First-principles data

ZnSnO3 (zinc metastannate) in R32, No. 155, +1.2% (0001) biaxial strain by PET-OMAD-S (machine-learned potential) => average volume per atom 11.6 Å³/atom
BaSnO2 in P4mm, No. 99 by TASK => electron effective mass 0.43 mₑ